Task: estimate the PET-OMat-S (machine-learned potential) result for Y₃Ru₂In (P4/mmm).
Answer: bulk modulus 83 GPa

Q: What does rVV10 give for HfZrSe₂Te₂ (P6̄m2)?
A: The bulk modulus is 34 GPa.

Q: What does PET-OMat-S (machine-learned potential) give for In₄P₂AsSb (P3m1)?
A: The bulk modulus is 47 GPa.

Q: What does DFT (PBEsol) give for Mg₄RhAg (P4/mmm)?
A: The bulk modulus is 66 GPa.

Task: estimate the PET-MAD-S 1.6+D3(BJ) (machine-learned potential) result for ordered In₀.₂Ga₀.₈P (Imm2).
Answer: bulk modulus 78 GPa

Task: estimate the PET-OMat-S (machine-learned potential) result for LaNiCuSi (P6₃mc).
Answer: bulk modulus 94 GPa

Task: estimate the DFT-LDA result for AgGeSb (P63mc).
Answer: bulk modulus 73 GPa

Task: estimate the PET-OMat-S (machine-learned potential) result for Zr₂GaC (R3m).
Answer: bulk modulus 114 GPa

Task: estimate the HSE06 hybrid DFT result for SrNiCl6 (R-3m) (remark: doubtful: it relaxed to a cell whose proportions differ from the given one's by over 8%).
Answer: bulk modulus 7 GPa

Q: What does MACE-MPA-0 (machine-learned potential) give for Mg₂Hg₃SeTe₄ (R3m)?
A: The bulk modulus is 35 GPa.

Q: What does DFT (PBEsol) give for BaCa2PSb (P4mm)?
A: The bulk modulus is 28 GPa.

Q: What does PET-OMat-S (machine-learned potential) give for NaAsS₂ (R3̄m)?
A: The bulk modulus is 50 GPa.